Computed values

crystal	symmetry	method	C11 [GPa]	C12 [GPa]	C13 [GPa]	C33 [GPa]	C44 [GPa]	C66 [GPa]
V2Al5	P4/mbm	r2SCAN meta-GGA	214	66.4	29.6	253	74.8	77.7